DFT results

PbZn<sub>11</sub>Ti<sub>24</sub>O<sub>60</sub> (space group Imm2) by r2SCAN0 → E<sub>g</sub> (r2SCAN0) 4.75 eV